Crystal	Symmetry	System	Method	Remark	Result
InAgGeO4	I-4	-	GGA-PBEsol	doubtful	static dielectric constant κ 10
Ag2ThBa2Se5	C2/m	(1 0 0) facet, 19.0 Å thin film	HSE03	-	EA 3.1 eV
Ge4SiC	I-4m2	Si_i⁰, 30-atom supercell	MVS	-	density of states within about 0.4 eV of the Fermi energy 0.031 states/eV per atom
Zr2TiC3	I4/mmm	V substituting for Ti, 1 in 5	GGA-PBEsol	-	substitutional energy 1.2 eV
Sn2SrTe3	Pmc21	(1 1 0) facet, 4.0 Å thin film	GGA-PBEsol	-	EA 3.8 eV
CuYSrS3	P21/m	-	HSE	-	theoretical E_gap 1.8 eV
zeta-Ti4N3	-	-	GGA-PBEsol	without LO-TO splitting	highest-frequency Γ mode without LO–TO splitting 615 cm⁻¹
Cu2CaSr2	P4/mbm	-	HSE	-	density of states within about 0.4 eV of the Fermi energy 0.545 states/eV per atom
SrMgZnGa2	I-4m2	Cd substituting for Ga, 1 in 10	r²SCAN	-	substitutional energy 0.6 eV
Mn4GaC2As	P-6m2	(11-20) surface, 7.3 Å film	r²SCAN	doubtful: it includes the strain energy of another functional's geometry	surface energy σ 1.6 J/m^2
V2W2S5Te3	P3m1	Cu_i⁰, 36-atom supercell, elemental reference states	SevenNet-l3i5 (machine-learned potential)	doubtful: it includes the strain energy of another functional's geometry	formation energy -0.1 eV
Cu3Ni3Co	Imm2	-	PBEsol+DMFT	-	max. long-lived d moment (PM state) 1.218 Bohr magnetons; highest instantaneous on-site magnetic moment of the d electrons 1.704 Bohr magnetons; m*/m_band 2.729
LiTiSi2O6	C2/c	-	OFR2	-	net spin moment 0.1 μ_B/atom
Pt5Al	Cmmm	-	PET-MAD-S 1.6 (machine-learned potential)	-	bulk modulus B 214 GPa
AgAlSnSe4	Imma	neutral Sn vacancy, 28-atom cell	r²SCAN	-	mean outward relaxation of the nearest neighbours around the defect -0.039 Å; maximum displacement of a host atom from its unrelaxed position 0.234 Å
KCN6O2	P-1	P_C, on 1 of 4 sublattice sites	r²SCAN0	-	theoretical widest gap in the density of states around EF 2.682 eV; theoretical ε(lowest unoccupied) − ε(highest occupied) 2.682 eV; total spin magnetic moment of the cell 1 Bohr magnetons; largest local spin magnetic moment μ_spin 0.174 Bohr magnetons